Computed values

When an O atom (bonded to 1 In and 2 Ga; 2.92 Å from the defect) at an O vacancy holding two H (charge 0; as two H on metals; the missing O was bonded to 2 In and 2 Zn; nearest metals Zn at 1.8 Å, Zn at 2.0 Å, In at 2.2 Å, Ga at 3.4 Å and Ga at 3.5 Å) in melt-quenched amorphous InGaZnO₄ (quench rate 270 K/ps) is calculated with LAK on r2SCAN geometries (remark: such values missed their lab check; a learned potential made the glass; includes a lasting rearrangement of the glass), the quadrupole coupling C_Q of ¹⁷O is 4.26 MHz.